DFT results

Task: estimate the PBE+D3 result for a (0001)-oriented Cu3Sn surface [P63/mmc] (8.6 Å film).
Answer: vacuum work function 4.5 eV

Q: What does r²SCAN give for a (1 0 0)-oriented CoNiAl2 surface [P21] (13.7 Å film)?
A: The vacuum work function is 4.6 eV.

Task: estimate the PBE result for a (0 0 1)-oriented tetragonal WSi2 surface (11.8 Å film).
Answer: vacuum work function 4.5 eV
In the lab, WSi2 (I4/mmm) shows a work function of 4.7 eV (300 K).

Task: estimate the LDA result for a (0 1 0)-oriented TiVO4 surface [Cmmm] (6.4 Å film).
Answer: vacuum work function 5.3 eV

Q: What does r²SCAN give for a (1 1 0)-oriented W surface [Im-3m] (11.2 Å film)?
A: The vacuum work function is 4.8 eV.
Measurements on the (110) surface of W (Im-3m) find a work function of 5.3 eV (single crystal, (110) face, approximate consensus of macroscopic specimens).

Task: estimate the LDA result for a sheet of TiVS4 [P2/m] (1 layer).
Answer: vacuum work function 5.9 eV

Q: What does BLYP give for the (110) surface of TiFeSb [F-43m] (8.3 Å film)?
A: The vacuum work function is 3.4 eV.

Task: estimate the PBE result for the (11-20) surface of δ-WN [P-6m2] (7.1 Å film).
Answer: vacuum work function 4.5 eV
When WN (phase not stated) is measured, the work function is 5 eV.

Q: What does LDA give for a sheet of InP [P4/nmm] (2 layers)?
A: The vacuum work function is 6.0 eV.
When InP (zincblende, F-43m) is measured, the work function is 4.7 eV (300 K).

Q: What does PBEsol give for a (001) film of NiSi (about 9 Å thick, with Ir for the outermost Ni)?
A: The vacuum work function is 4.9 eV.

Task: estimate the RPBE result for a (10-10) film of BP (about 8 Å thick, with Ga for the outermost B).
Answer: vacuum work function 4.3 eV

Q: What does PBEsol give for a (0001)-oriented MnCo2 surface [P-3m1] (17.8 Å film) (remark: doubtful)?
A: The vacuum work function is 5.0 eV.